Computed values

Calculations on MgB₁₆N₁₆ in P6̄m2 with r²SCAN yield a density of 1.07 g/cm³, an energy above competing phases of 67 meV/atom and a cohesive energy of 6.65 eV/atom.

With r²SCAN, we obtain for MoMnN₂ in Pbcm an energy of formation of -0.64 eV per atom.

With r2SCAN+rVV10, we obtain for the (201) Ba₂O surface in P4/nmm a surface energy of 0.37 J/m².

With r2SCAN+rVV10, we obtain for the (001) surface of stannite Cu2CdSiTe4 in I-42m a surface energy of 0.45 J/m².

With HSE, we obtain for SrPd3Ti4O12 in Im-3 (elements: metals) an energy of the cheapest swap of two unlike atoms of 1.62 eV.

With r²SCAN, we obtain for Pd₂V₂N in R3̄m a volume of 12.3 Å³ per atom.

Calculations on Al₂Au₆Mn in P6̄2m with r²SCAN yield a shear modulus of 32 GPa and a Young's modulus of 91 GPa.

Calculations on K2Sr2Mg5Ti2Sb6TeO30 in R3 with r2SCAN+rVV10 yield an energy of formation of -2.33 eV per atom.

Calculations on Rh₆InAg₂₄GdF₄₈ in P1̄ with r²SCAN yield a shear modulus of 10 GPa and a Young's modulus of 27 GPa.

With a learned potential, on slabs that it relaxed and DFT didn't, we obtain for W₃Ba₂S₈ in P321 a mean surface energy of the equilibrium shape, from slabs that a learned potential relaxed and DFT didn't of 0.36 J/m², a share of the equilibrium shape on its main form of face, from slabs that a learned potential relaxed and DFT didn't of 75 %, a flatness of the equilibrium shape, from slabs that a learned potential relaxed and DFT didn't of 5.95, an elongation of the equilibrium shape, from slabs that a learned potential relaxed and DFT didn't of 1 and a sphericity of the equilibrium shape, from slabs that a learned potential relaxed and DFT didn't of 0.58.

With r²SCAN, we obtain for GdCsF₄ in Cmcm a shear modulus of 13 GPa and a Young's modulus of 33 GPa.

With r²SCAN, we obtain for LiMgZn2GaO5 in P21 an energy of formation of -2.11 eV per atom.